| formula | space group | case | theory | remark | average lattice thermal conductivity at 300 K (r2SCAN+U) [W m-1 K-1] | r2SCAN+U BTE phonon thermal conductivity κ_ph in the direction of poorest heat conduction at 300 K [W m-1 K-1] | r2SCAN+U Boltzmann-transport phonon thermal conductivity anisotropy factor (highest/lowest direction) at T = 300 K |
|---|---|---|---|---|---|---|---|
| CoCr(BO₃)₂ | R3̄ | temperature: 300 | Boltzmann equation in r2SCAN+U | without scattering by spins | 47.4 | 42.70 | 1.17 |